DFT results

crystal  symmetry  theory  net spin moment [μ_B/atom]
CsNb₁₉Sb₅Te₄  P4mm  r²SCAN+rVV10  0.00
KTl3F4  P4/nmm  r²SCAN+rVV10  0.00
Y6C5  P-3m1  r²SCAN+rVV10  0.00
KLaHf2S6  Pmc21  r²SCAN+rVV10  0.00
GeSbSe₂Br  R-3m  r²SCAN+rVV10  0.00
Sc2Rh3Pb2  P4/mmm  r²SCAN  0.00
Bi23CuAl8O48  P1  r²SCANh  0.00
Hf₁₃TaAs₁₄  P6₃  r²SCAN  0.00
Sn₅O₆  C2/c  r²SCAN  0.00
Ba2SrO3  Immm  r²SCAN  0.00
TiWFe₄Al₂  I4₁/amd  r²SCAN  0.00
In₇HfGe₇BO₂₈  P1  r²SCAN  0.00